Simulation summary

With r²SCAN+rVV10, we obtain for SrLaCuSe2S (space group Cmcm) a 11 component of the elastic stiffness tensor in Voigt notation of 111 GPa, a 12 component of the elastic stiffness tensor in Voigt notation of 36.7 GPa, a 13 component of the elastic stiffness tensor in Voigt notation of 27.2 GPa, a 22 component of the elastic stiffness tensor in Voigt notation of 74.9 GPa, a 23 component of the elastic stiffness tensor in Voigt notation of 38.4 GPa and a 33 component of the elastic stiffness tensor in Voigt notation of 100 GPa.
With r2SCAN, we obtain for AgCd2GaO4 (space group I-42m) an imaginary dielectric function ε2 (interband only) at 0.5 eV of 1.4, an imaginary dielectric function ε2 (interband only) at 0.75 eV of 1.9, an imaginary dielectric function ε2 (interband only) at 1 eV of 2.0, an imaginary dielectric function ε2 (interband only) at 1.25 eV of 1.9, an imaginary dielectric function ε2 (interband only) at 1.5 eV of 1.7 and an imaginary dielectric function ε2 (interband only) at 2 eV of 1.7.
With r2SCAN, we obtain for LaMgZn2Al (space group I-4m2) a product of resistivity and electron mean free path along the least favourable axis of 15.5 ×10⁻¹⁶ Ω m².
Calculations on Y4OsBr4 (space group C2/c) with HSE06 yield a calculated Eg of 1.3 eV.